DFT results

Formula & Space group & Theory & Volume [Å³ per atom] \\
\hline
BaCa3Mg8N8 & C2/m & r²SCAN & 13.8 \\
BaAl2As2 & P63/mmc, hexagonal & LDA & 25.2 \\